DFT results

compound & symmetry & system & functional & remark & result \\
\hline
HfSi2 & Cmcm & free-standing 1.54 nm diameter [001] nanowire, 42 atoms per repeat, as Hf14Si28 & r²SCAN & partly reconstructed from the ideal cut & g(E_F), electronic density of states per atom at the Fermi level 0.253 states/(eV atom) \\
orthorhombic Ni1 Si1 & Pnma, no. 62 & randomly distributed substitutional Co on Ni sites, 12.0 per 100 lattice sites, or 24% of the Ni sites & LDA on PBEsol geometries & - & g(E_F), electronic density of states per atom at the Fermi level 0.28 states/(eV atom) \\
cubic Al1 Ni1 & Pm-3m, no. 221 & randomly distributed substitutional Pt on Ni sites, 6.1 per 100 lattice sites, or 12% of the Ni sites & r2SCAN on PBEsol geometries & - & g(E_F), electronic density of states per atom at the Fermi level 0.38 states/(eV atom) \\
Al & Fm-3m & randomly placed Ar atoms on Al sites, 5.8 per 100 lattice sites & GGA-PBEsol & the lattice partly rebuilt itself on relaxing; a cell changed shape, which a film might not allow & g(E_F), electronic density of states per atom at the Fermi level 0.41 states/(eV atom) \\
tetragonal Nb1 P1 & I4_1md, no. 109 & freestanding (100) thin film (t = 0.67 nm), 4 atomic layers, with 2.6 F atoms/nm² adsorbed in an ordered layer on the top face & RPBE on rescaled r2SCAN geometries & - & DOS(E_F) normalised by the number of atoms in the conductor 0.536 states/(eV atom) \\
cubic Al1 Rh1 & Pm-3m, no. 221 & randomly distributed substitutional W on Rh sites, 11.8 per 100 lattice sites, or 24% of the Rh sites & LDA on PBEsol geometries & - & g(E_F), electronic density of states per atom at the Fermi level 0.36 states/(eV atom) \\
Zr2Si & I4/mcm & antisite disorder, long-range order parameter 0.74, where 1 is ordered and 0 random & r2SCAN on PBEsol geometries & - & g(E_F), electronic density of states per atom at the Fermi level 0.60 states/(eV atom); E − E_perfect per atom 0.254 eV atom⁻¹ \\
tetragonal As1 Ta1 & I4_1md, no. 109 & isolated [100] nanowire with a diameter of 1.86 nm, made, 54 atoms per repeat, as Ta27As27 & RPBE on rescaled r2SCAN geometries & partly reconstructed from the ideal cut & g(E_F), electronic density of states per atom at the Fermi level 0.479 states/(eV atom) \\